Q: What does HSE06 on r²SCAN geometries give for an In atom (bonded to 5 O; 3.79 Å from the defect) at an O vacancy holding two H (charge 0; as two H on metals; the missing O was bonded to 2 In, 1 Ga and 1 Zn; nearest metals Zn at 2.0 Å, Ga at 2.4 Å, In at 2.5 Å, In at 2.5 Å and Ga at 3.3 Å) in low-density non-crystalline InGaZnO₄ (mass density 4.75 g/cm³) (remark: such values missed their lab check, which had only other elements; a learned potential made the glass)?
A: The indium-115 quadrupolar coupling C_Q is 357 MHz.

Task: estimate the LAK on r²SCAN geometries result for an In atom (bonded to 5 O; 3.48 Å from the defect) at an O vacancy holding one H (charge -1; as H on metal; the missing O was bonded to 2 In and 2 Ga; nearest metals Ga at 2.0 Å, In at 2.2 Å, In at 2.4 Å, Ga at 2.5 Å and Ga at 3.3 Å) in indium gallium oxide (amorphous, 3 In per 1 Ga) (remark: such values missed their lab check, which had only other elements; a learned potential made the glass; it may ionize in a larger cell; metals trap two of the electrons, and in HSE06 such forms are almost never as stable as charge +1; includes a lasting rearrangement of the glass).
Answer: indium-115 quadrupolar coupling C_Q -235 MHz

Q: What does r²SCAN give for an In atom (with a share of the trapped electrons; neighbours O at 2.07, 2.11 and 2.13 Å; nearest metal In at 3.17 Å; 3.86 Å from the defect) at an O vacancy holding one H (charge -1; as H on metal; the missing O was bonded to 3 In; nearest metals In at 2.1 Å, In at 2.1 Å, In at 3.1 Å, In at 3.6 Å and Ga at 3.7 Å) in amorphous In-Ga-Zn oxide (In:Ga:Zn = 10:1:1) (remark: such values missed their lab check, which had only other elements; a learned potential made the glass; it may ionize in a larger cell; metals trap two of the electrons, and in HSE06 such forms are almost never as stable as charge +1; includes a lasting rearrangement of the glass)?
A: The indium-115 quadrupolar coupling C_Q is 192 MHz and the quadrupolar asymmetry parameter ηQ is 0.48.

Task: estimate the r²SCAN with semicore states result for an In atom (bonded to 5 O at 2.08 to 2.37 Å) in amorphous InGaZnO_x (In/Ga/Zn molar ratio 5/1/3) (non-defective cell, melt-quench realization 4) (remark: such values missed their lab check, which had only other elements; a learned potential made the glass).
Answer: indium-115 quadrupolar coupling C_Q 187 MHz

Q: What does HSE06 on r²SCAN geometries give for an In atom (bonded to 5 O; 3.80 Å from the defect) at an O vacancy (charge +2; the missing O was bonded to 3 In and 1 Ga; nearest metals In at 2.2 Å, In at 2.3 Å, In at 2.4 Å, Ga at 2.4 Å and In at 3.1 Å) in amorphous InGaZnO_x (In/Ga/Zn molar ratio 4/1/1) (remark: such values missed their lab check, which had only other elements; a learned potential made the glass)?
A: The indium-115 quadrupolar coupling C_Q is -95 MHz.

Q: What does LAK on r²SCAN geometries give for an In atom (bonded to 5 O at 2.06 to 2.30 Å) in amorphous InGaZnO_x (In/Ga/Zn molar ratio 3/2/1) (non-defective cell, melt-quench realization 1) (remark: such values missed their lab check, which had only other elements; a learned potential made the glass)?
A: The indium-115 quadrupolar coupling C_Q is -152 MHz.

Task: estimate the r²SCAN result for an In atom (bonded to 6 O; 3.89 Å from the defect) at an O vacancy (charge +2; the missing O was bonded to 1 In and 3 Zn; nearest metals Zn at 2.1 Å, In at 2.2 Å, Zn at 2.3 Å, Zn at 2.4 Å and In at 3.4 Å) in indium zinc oxide (amorphous, 1 In per 3 Zn) (remark: such values missed their lab check, which had only other elements; a learned potential made the glass; includes a lasting rearrangement of the glass).
Answer: indium-115 quadrupolar coupling C_Q -117 MHz and quadrupolar asymmetry parameter ηQ 0.62

Task: estimate the HSE06 on r²SCAN geometries result for an In atom (bonded to 5 O and 1 H; to 6 O without the defect; 1.92 Å from the defect) at an O vacancy holding one H (charge +1; as H on metal; the missing O was bonded to 2 In, 1 Ga and 1 Zn; nearest metals Ga at 1.8 Å, In at 2.1 Å, Zn at 2.5 Å, In at 2.5 Å and In at 3.6 Å) in amorphous InGaZnO_x (In/Ga/Zn molar ratio 2/3/1) (remark: such values missed their lab check, which had only other elements; a learned potential made the glass; the sign means little, as η is near 1).
Answer: indium-115 quadrupolar coupling C_Q 182 MHz

Q: What does HSE06 on r²SCAN geometries give for an In atom (bonded to 6 O at 2.12 to 2.40 Å) in amorphous In-Ga-Zn oxide (In:Ga:Zn = 3:1:2) (defect-free, quenched sample 7) (remark: such values missed their lab check, which had only other elements; a learned potential made the glass)?
A: The indium-115 quadrupolar coupling C_Q is 317 MHz.

Q: What does HSE06 on r²SCAN geometries give for an In atom (bonded to 6 O; 3.62 Å from the defect) at interstitial H (charge +1; as a hydroxyl; nearest metals In at 2.6 Å, In at 2.6 Å, In at 2.6 Å, In at 3.1 Å and In at 3.5 Å) in amorphous In2O3 (remark: such values missed their lab check, which had only other elements; a learned potential made the glass)?
A: The indium-115 quadrupolar coupling C_Q is -137 MHz.

Task: estimate the HSE06 on r²SCAN geometries result for an In atom (bonded to 4 O; to 5 O without the defect; 2.50 Å from the defect) at an O vacancy holding one H (charge +1; as H on metal; the missing O was bonded to 3 In and 1 Ga; nearest metals Ga at 1.8 Å, In at 2.4 Å, In at 2.5 Å, In at 2.5 Å and Ga at 3.6 Å) in amorphous InGaZnO_x (In/Ga/Zn molar ratio 2/1/2) (remark: such values missed their lab check, which had only other elements; a learned potential made the glass).
Answer: indium-115 quadrupolar coupling C_Q -270 MHz

Q: What does LAK on r²SCAN geometries give for an In atom (neighbours O at 2.10, 2.18, 2.20, 2.24 and 2.27 Å; H at 1.87 Å; nearest metal In at 2.98 Å; 1.87 Å from the defect) at an O vacancy holding two H (charge 0; as two H on metals; the missing O was bonded to 3 In; nearest metals In at 1.9 Å, In at 2.2 Å, In at 2.3 Å, Zn at 2.9 Å and Zn at 3.2 Å) in amorphous InGaZnO_x (In/Ga/Zn molar ratio 4/2/3) (remark: such values missed their lab check, which had only other elements; a learned potential made the glass)?
A: The indium-115 quadrupolar coupling C_Q is 174 MHz and the quadrupolar asymmetry parameter ηQ is 0.50.